First-principles data

When the etch step (*Si)(*SiH)2SiH + H2O(g) + NH3(g) → (*Si)(*SiH)2Si(OH) + H2(g) + NH3(g) (H2O replacing H, with NH3 as the proton's relay) on H-terminated Si(110) (one H per surface Si atom) (supercell cross-section 1.25 nm²) is calculated with r2SCAN+rVV10, the length of the newly formed Si–O bond in the product is 1.66 Å.